DFT results

bixbyite In2O3 (space group Ia-3), Bi on In's site, charge +1, spin 1/2, on the In site with 6 O at a mean 2.19 Å, about C2 symmetry, nucleus: In with 6 O at 2.12 to 2.26 Å, 3.42 Å from the atom with the most spin, mean of 2 alike
functional: DD-PBE0 on HSE06 geometries
remark: the isotropic part lacks core polarization
Fermi contact hyperfine parameter a of ¹¹⁵In: -12.2 MHz
axial component of the ¹¹⁵In hyperfine tensor, (A∥ − a_iso)/2: 0.16 MHz

zinc-blende InP (space group F4̄3m, cubic), substitutional gallium on the phosphorus site, charge -1, spin 1/2, about C1 symmetry, nucleus: In with 1 Ga at 2.55 Å and 3 P at 2.57 to 2.62 Å, 2.55 Å from the atom with the most spin
functional: HSE
remark: the isotropic part lacks core polarization
Fermi contact hyperfine parameter a of ¹¹⁵In: 215 MHz
axial component of the ¹¹⁵In hyperfine tensor, (A∥ − a_iso)/2: 24.1 MHz

wurtzite GaN (space group P6₃mc, hexagonal), substitutional manganese on the gallium site complexed with substitutional indium on the gallium site, charge 0, spin 2, about Cs symmetry, nucleus: In with 4 N at 2.10 to 2.14 Å, part of the defect, 3.18 Å from the atom with the most spin
functional: DD-PBE0 on HSE06 geometries
remark: the isotropic part lacks core polarization
Fermi contact hyperfine parameter a of ¹¹⁵In: 19.5 MHz
axial component of the ¹¹⁵In hyperfine tensor, (A∥ − a_iso)/2: 0.65 MHz